{"formula": "barium tetragermanate-type BaSi4O9", "sg": "#150", "case": "Ba interstitial (Ba_i)", "xc": "r²SCAN with HSE06 band edges", "remark": "further charges may be stable", "zero phonon line (hole capture at charge +1) [eV]": 4.73, "relaxation energy (hole capture at charge +1) [eV]": 0.42, "mean phonon energy (hole capture at charge +1) [meV]": 83, "lower bound on the Huang Rhys factor (hole capture at charge +1)": 5.0, "classical barrier to nonradiative capture (hole capture at charge +1) [eV]": 11.17, "emission peak if radiative (hole capture at charge +1) [eV]": 4.31}
{"formula": "Y3ScO6", "sg": "Cmc21", "case": "Y on Sc's site, in the growth that favours it most", "xc": "r²SCAN with HSE06 band edges", "formation energy with Fermi level at valence band top (charge 0) [eV]": 0.38}
{"formula": "ThNF", "sg": "#166", "case": "Y-for-Th substitution (Y_Th), growth conditions giving the lowest defect formation energy", "xc": "r²SCAN with HSE06 band edges", "formation energy with Fermi level in mid gap [eV]": 0.42}
{"formula": "AlCdCuTe3", "sg": "#8", "case": "Cd vacancy (V_Cd)", "xc": "r²SCAN+rVV10 with HSE06 band edges", "transition level above valence band (0/-1) [eV]": 0.11, "transition level below conduction band (0/-1) [eV]": 1.41, "transition level above valence band (-1/-2) [eV]": 0.55, "transition level below conduction band (-1/-2) [eV]": 0.96}
{"formula": "Ba2In5P5", "sg": "Pnma", "case": "(001) surface, ending in Ba2InP over InP, In and P, from the bulk band edges", "xc": "r²SCAN+rVV10", "ionization potential [eV]": 3.05}
{"formula": "Ga2Na8O7", "sg": "#14", "case": "Co-for-Ga substitution (Co_Ga), 4e site (0.19, 0.72, 0.15)", "xc": "DFT-HSE06", "transition level above valence band (+1/0) [eV]": 1.33, "transition level below conduction band (+1/0) [eV]": 2.65, "transition level above valence band (0/-1) [eV]": 3.10, "transition level below conduction band (0/-1) [eV]": 0.88}
{"formula": "Al2Te2Se(1 3 0) surface", "sg": "#44", "case": "outermost layer Al, subsurface Te, from the bulk band edges", "xc": "r²SCAN+rVV10", "ionization potential [eV]": 6.50}
{"formula": "CaNb2O4", "sg": "Pbcm", "case": "(110) surface, ending in 2 Nb over 4 O and Ca", "xc": "DFT-r2SCAN", "surface energy [J/m²]": 1.76}
{"formula": "LiBH4·H2O(1 0 0) surface", "sg": "#14", "case": "outermost layer H, subsurface H and H", "xc": "r²SCAN+rVV10", "cleavage energy [meV/Å²]": 19.9, "tensile surface stress averaged over directions [N/m]": 0.1}
{"formula": "In3GaO6", "sg": "Ia-3", "case": "(110) surface, ending in InO2 over Ga2O2, from the bulk band edges", "xc": "DFT-r2SCAN", "electron affinity [eV]": 4.94}
{"formula": "VP2O7", "sg": "P21", "case": "(001) surface, ending in O (out of PO2) over PO (out of PO2) and O", "xc": "r²SCAN+U", "moment within spheres of topmost atoms (V) [μB]": 0.80}
{"formula": "Rh2SrGe2", "sg": "#139", "case": "isolated Sb solute atom", "xc": "DFT-r2SCAN", "remark": "it replaces Ge; with a chemical potential of -1.63 eV for the replaced atom", "heat of solution from its element [eV]": -1.23}
{"formula": "Ru2Ca4O9", "sg": "#14", "xc": "DFT-r2SCAN", "volume [Å³ per atom]": 12.2}
{"formula": "Sc4AsS2(1 3 0) surface", "sg": "#63", "case": "outermost layer ScAs, subsurface 2 Sc", "xc": "DFT-r2SCAN", "surface energy [J/m²]": 0.90}
{"formula": "m-HfO2", "case": "Lu-for-Hf substitution paired with an Y-for-Hf substitution (Lu_Hf–Y_Hf)", "xc": "DFT-HSE06", "remark": "the host may rearrange around Lu_Hf–Y_Hf(+1); the host may rearrange around Y_Hf(+1)", "binding energy (positive if they attract) (Lu_Hf(0) + Y_Hf(+1) → Lu_Hf–Y_Hf(+1)) [eV]": 1.13}
{"formula": "C8H2Cu2O6", "sg": "R-3", "case": "(11-20) surface, ending in Cu over O", "xc": "r²SCAN+rVV10", "mean surface energy [J/m²]": 0.30, "filled surface states above valence top [eV]": 0.23, "empty surface states below conduction bottom [eV]": 0.40, "mean tensile surface stress averaged over directions [N/m]": -0.1}